{"formula": "Ti6GaSi", "sg": "Pm-3, cubic", "xc": "DFT (PBEsol)", "Poisson's ratio from the Hill-averaged bulk and shear moduli": 0.295, "longitudinal sound velocity v_l (polycrystalline) [km s⁻¹]": 6.456, "transverse sound velocity v_t of the polycrystalline aggregate [km s⁻¹]": 3.479, "θ_D^el [K]": 465.0}
{"formula": "Ca4Pt2FeNiN2", "sg": "I4/mmm", "case": "+1.6% biaxial strain in the (001) plane", "xc": "r2SCAN+rVV10", "net magnetization [μ_B/atom]": 0.2}
{"formula": "MgGeBi2", "sg": "I-42d, tetragonal", "xc": "vdW-DF", "formation energy from the elements [eV per atom]": 0.0}
{"formula": "TiRh5", "sg": "Cmmm", "case": "at 5 GPa", "xc": "HSE06 hybrid DFT", "density of states N(E) averaged over approximately E_F ± 0.2 eV [states/eV per atom]": 0.650}